Simulation summary

Crystal; System; Method; Remark; Log10 of the surface mass-transport diffusivity δD in cm³/s at 100 °C (across [11-1], stoichiometric crystal); Log10 of the surface mass-transport diffusivity δD in cm³/s at 300 °C (across [11-1], stoichiometric crystal); Log10 of the surface mass-transport diffusivity δD in cm³/s at 400 °C (across [11-1], stoichiometric crystal)
single Si vacancy at the Si-terminated C11b-WSi2(112) surface; top atoms rearranged into the most stable geometry found in the bulk-terminated surface cell; r²SCAN + transition-state theory with r²SCAN vibrations; "this method missed its lab check on pure metals' adatoms; may depend on the cell's size; this form of the face wouldn't be stable in equilibrium; may not be converged with the cell's size"; -26.7; -20.9; -19.3